{"compound": "Na2PtAs2", "space_group": "Cmcm", "method": "r2SCAN+rVV10", "shear modulus [GPa]": 12, "Young's modulus [GPa]": 32}
{"compound": "Mn₃F₈", "space_group": "No. 12", "method": "r2SCAN+rVV10", "remark": "the magnetic order is undecided", "largest atomic moment [μB]": 4.18, "magnetisation [T]": 0.00, "lead of parallel spins over the best other order [meV per magnetic atom]": -1}
{"compound": "NaGd2F7", "space_group": "C2", "method": "GGA-PBE", "largest atomic moment [μB]": 6.83, "magnetisation [T]": 0.00, "lead of parallel spins over the best other order [meV per magnetic atom]": 0.0}
{"compound": "Sr₂MnRuO₆", "space_group": "No. 87", "method": "r2SCAN+U", "net magnetic moment [μB/atom]": 0.00}
{"compound": "Li₃CrH₆", "space_group": "No. 148", "method": "r²SCAN", "net magnetic moment [μB/atom]": 0.00}
{"compound": "Fe₂PtGa", "space_group": "No. 216", "method": "r²SCAN", "net magnetic moment [μB/atom]": 1.39}
{"compound": "Mg₂CdSb₂", "space_group": "No. 115", "method": "r²SCAN", "volume [Å³/atom]": 29.3}
{"compound": "Cs₂Tl₂V₃F₁₃", "space_group": "No. 123", "method": "r2SCAN+U", "theoretical band gap [eV]": 1.70}
{"compound": "V₂Mo₃Zn₈Al₇", "space_group": "No. 139", "method": "r²SCAN", "shear modulus [GPa]": 96, "Young's modulus [GPa]": 235}
{"compound": "magnesium scandium sulfide thiospinel", "method": "HSEsol", "formation energy [eV/atom]": -2.04}
{"compound": "Tl₃FeCl₅", "space_group": "No. 97", "method": "a study of an altermagnet's splitting in HSE06 (with r2SCAN+U+rVV10's k-mesh correction)", "mean altermagnetic splitting in HSE06 [eV]": 0.008}
{"compound": "KBa₂CrTe₅", "space_group": "No. 63", "method": "the learned potential PET-OMATPES, at its own relaxed structure and not DFT's", "volume in a learned potential, at its own relaxed structure [Å³ per atom]": 34.49, "formation energy in a learned potential, at its own relaxed structures [eV per atom]": -1.340, "energy above rivals in a learned potential, at its own relaxed structures [meV per atom]": 52}
{"compound": "Y₆Co₂Bi", "space_group": "No. 71", "method": "r2SCAN+rVV10", "density [g/cm³]": 6.10, "energy above competing phases [meV/atom]": 53, "cohesive energy [eV/atom]": 4.56, "states at Fermi level [per eV per atom]": 0.52}
{"compound": "LiGe2N3", "space_group": "Cmc21", "method": "r²SCAN", "density [g/cm³]": 4.86, "energy above competing phases [meV/atom]": -133, "cohesive energy [eV/atom]": 4.40}
{"compound": "Bi₂Al₂V₂O₉", "space_group": "No. 55", "method": "r²SCAN", "density [g/cm³]": 6.17, "energy above competing phases [meV/atom]": 53, "cohesive energy [eV/atom]": 5.54, "states at Fermi level [per eV per atom]": 0.05}
{"compound": "D022 tantalum trialuminide", "method": "r²SCAN", "bulk modulus [GPa]": 143}